DFT results

Within r²SCAN, RbLiOs2O6 (space group P63/mmc) is found to have a magnetization μ_0M (r2SCAN) of 0.00 T. Ba3Fe2O6 (space group Cm) was studied in r²SCAN, where its atomic volume equals 19.6 Å³/atom. hafnium nitride iodide (space group Pmmn) was studied in r2SCAN+D4, where its mass density equals 7.32 g/cm3 and its formation energy with respect to competing phases equals -123 meV atom⁻¹. Within r²SCAN, LiSmO2 (space group P21/c) is found to have a mass density of 6.66 g/cm3 and a formation energy with respect to competing phases of -10 meV atom⁻¹. In the lab, it shows a density of 6.64 g/cm³ (δ, powder, from unit cell). Within r2SCAN+U, LiCrVF6 (space group P312) is found to have a maximum on-site magnetic moment of 2.39 μB, a μ_0M_s of 0.00 T and a lowest energy among non-FM spin configurations, referenced to FM of -30 meV per magnetic atom. chalcopyrite silver indium disulfide (space group I-42d) was studied in r2SCANh, where its calculated E_g equals 1.47 eV. Measurements on AgInS2 (I-42d) find a band gap of 1.9 eV (chalcopyrite, 298 K, low-temperature form). CsZnP (space group P63/mmc) was studied in GGA-PBE, where its net spin moment equals 0.00 μ_B/atom. Within r²SCAN, Na3BiO3 (space group I-43m) is found to have a heat of formation of -1.56 eV per atom.